DFT results

We ran DFT-r2SCAN on MgPbZn2Te4 in Amm2 and found that its mean atomic volume is 34.3 Å³/atom. When double perovskite Ba2UZnO6 (+4.5% biaxial strain in the (001) plane) is calculated with DFT-PBEsol, the mean atomic volume is 15.3 Å³/atom. When Sc2Ti2Ni7Pd5 in I-42m (+1.5% biaxial strain in the (001) plane) is calculated with DFT-PBEsol, the mean atomic volume is 13.3 Å³/atom. When Nb2W3Ni in C2 (at 8 GPa) is calculated with HSE12s, the mean atomic volume is 15.4 Å³/atom. We ran DFT-PBEsol on LaTaN2O in Fmmm (+1.5% biaxial strain in the (100) plane) and found that its mean atomic volume is 13.2 Å³/atom. When Hg3Zn5S6Te2 in P3m1 (+0.5% uniaxial strain along [0001]) is calculated with DFT-HSE06, the mean atomic volume is 24.4 Å³/atom. When cubic Ba2BiTaO6 in Fm-3m (at 5 GPa) is calculated with PET-OMat-S (machine-learned potential), the mean atomic volume is 15.8 Å³/atom. We ran DFT-PBEsol on Pd5Mn in Cmmm and found that its mean atomic volume is 14.4 Å³/atom. When Ti2ZrSe5Te in P3m1 is calculated with optPBE-vdW, the mean atomic volume is 25.1 Å³/atom. We ran SOGGA on RuNiPtGa in F-43m and found that its mean atomic volume is 13.3 Å³/atom. When 2H-WTe2 in P63/mmc (+0.75% uniaxial strain along [11-20]) is calculated with r2SCAN+rVV10, the mean atomic volume is 26.0 Å³/atom. We ran PET-OMAD-S (machine-learned potential) on Ba2CaN2 in I4/mmm and found that its mean atomic volume is 25.2 Å³/atom.